Calculated properties

According to r2SCAN+rVV10, Ba4BiNTe (I4mm) has an E_f of -1.3 eV per atom.
At the r2SCAN meta-GGA level, trigonal rubidium hexafluorohafnate (P3̄m1) shows an E_f of -3.7 eV per atom.
According to r2SCAN+rVV10, InSnF5 (P4) has an E_f of -2.6 eV per atom.
According to r2SCAN meta-GGA, tetragonal vanadium beryllide (I4/mmm) has an E_f of -0.1 eV per atom.
According to GGA-PBEsol, tetragonal LiNb₂In₂ (I4/mmm) has an E_f of -0.1 eV per atom.
According to r2SCAN meta-GGA, orthorhombic ScGaS₃ (Pmn2₁) has an E_f of -1.5 eV per atom.
At the r2SCAN meta-GGA level, tetragonal Na₂Pd₄CdIn (P4/mmm) shows an E_f of -0.3 eV per atom.
At the r2SCAN+rVV10 level, tetragonal CsCuZnS₂ (I4̄m2) shows an E_f of -0.9 eV per atom.
According to r2SCAN meta-GGA, hexagonal AgPb (P6̄m2) has an E_f of 0.2 eV per atom.
At the r2SCAN+rVV10 level, CsBi3S5 (Pnma) (no spin) shows an E_f of -0.7 eV per atom.
According to GGA-PBEsol, orthorhombic potassium thiocyanate (Ima2) has an E_f of -0.4 eV per atom. Measurements on KSCN (Pbcm) find a formation enthalpy of -0.5187 eV/atom (298 K).
At the r2SCAN+rVV10 level, monoclinic LiBeB₄N₅ (C2/c) shows an E_f of -1.3 eV per atom.
At the r2SCAN meta-GGA level, TiPN3 (Cc) shows an E_f of -1.0 eV per atom.
According to r2SCAN meta-GGA, tetragonal ZrCuSn₂ (P4/nmm) has an E_f of -0.3 eV per atom.
According to r2SCAN meta-GGA, PdH (F-43m) has an E_f of -0.1 eV per atom.
At the r2SCAN meta-GGA level, tetragonal Ni₃CdZn₂ (P4/mmm) shows an E_f of -0.1 eV per atom.
According to r2SCAN+rVV10, hexagonal CaAuZn₂P₂ (P6₃/mmc) has an E_f of -0.6 eV per atom.
According to HSE06 hybrid DFT, trigonal SrAlGeH (P3m1) has an E_f of -0.6 eV per atom.
At the r2SCAN+rVV10 level, rhombohedral LiSbTe₂ (R3̄m) shows an E_f of -0.5 eV per atom.
At the r2SCAN+rVV10 level, monoclinic Zn₂Ga₅Al (Pm) shows an E_f of 0.1 eV per atom.
At the r2SCAN meta-GGA level, NaGaGe2O6 (C2/c) shows an E_f of -2.0 eV per atom.
At the HSE06 hybrid DFT level, orthorhombic Cs₂Te₂O₅ (Amm2) shows an E_f of -1.3 eV per atom.
At the r2SCAN+D4 level, Mo2AsPTe2 (P63mc) (no spin) shows an E_f of -0.4 eV per atom.
According to r2SCAN meta-GGA, hexagonal Ca₂Mg₃Zn (P6₃/mmc) has an E_f of -0.2 eV per atom.
According to r2SCAN meta-GGA, Hf6FeIn2 (P-62m) has an E_f of -0.2 eV per atom.
At the r2SCAN+rVV10 level, hexagonal RbGe₃NbO₉ (P6̄c2) shows an E_f of -2.2 eV per atom.
According to r2SCAN+rVV10, trigonal Ge₄Te₃I₂ (P3̄m1) has an E_f of -0.1 eV per atom.
According to r2SCAN+rVV10, monoclinic InGaS₂ (P2₁/m) has an E_f of -0.7 eV per atom.
At the r2SCAN+rVV10 level, Ta2BS2 (P-3m1) shows an E_f of -1.1 eV per atom.
At the r2SCAN meta-GGA level, tetragonal CuAl₈ (I4/mmm) shows an E_f of 0.0 eV per atom.
According to r2SCAN+rVV10, BaAuTl3 (I4mm) has an E_f of -0.4 eV per atom.
At the GGA-PBE level, orthorhombic CaLa₂Si (Pnma) shows an E_f of -0.3 eV per atom.